Formula & System & Functional & Remark & Formation energy at the most stable site (charge +1) [eV] & Formation energy at the most stable site (charge -1, counting only the hydride at -1) [eV] \\
\hline
H interstitial in amorphous InGaZnO4 (cooling rate 270 K/ps) & sample-averaged, Fermi level at the conduction band minimum (n-type limit), ½H2 reference & HISS & a learned potential made the glass; not checked against measurements & -0.88 & 0.15 \\